DFT results

Calculations on a free-standing (01-11) film of 6 cation layers cut from hexagonal (P-3m1) La2O3 (indexed with a = 3.9 Å, b = 3.9 Å, c = 6.1 Å, (2×1) slab, each surface with 5 adsorbed H2O per 55 Å²) with one-shot HSE06 on r2SCAN+rVV10 orbitals and geometries (remark: not checked against measurements) yield an energy relative to the bulk hexagonal (P-3m1) phase and free H2O at 0 K of -186.4 meV per cation.